Calculated properties

crystal & symmetry & system & experiment & theory & remark & theoretical bandgap energy [eV] \\
\hline
HfO2 & P42/nmc & (100) surface, 5.3 Å film & bulk HfO2 (phase not stated): band gap = 5.8 eV (approximate value) & HSE06@PBE & - & 4.26 \\
Ba3HfO5 & I4/mcm & - & - & PBE & - & 2.59 \\
corundum-type gallium oxide (0001) surface & - & t$_{film}$ = 6.7 Å & bulk Ga2O3 (α, corundum, R-3c): band gap = 5.1 eV & PBE & - & 3.12 \\
shandite (Ni$_3$Pb$_2$S$_2$) & - & - & - & PBE & - & 0.00 \\
Ru$_4$GeSn$_3$ & R3 & - & - & SCAN & doubtful: so small a gap may close between the k-points & 0.08 \\
SnBiSbTe$_4$ & C2/m & nanosheet, thickness 1 layer & - & LDA & - & 0.63 \\
Sn$_3$GeS$_4$Se$_4$ & P3m1 & nanosheet, thickness 1 layer & - & PBE+D3(BJ) & - & 0.57 \\
Zn$_3$S$_2$Se (11$\bar{2}$0) surface & P3m1 & t$_{film}$ = 7.7 Å & - & PBE0@PBE & - & 4.14 \\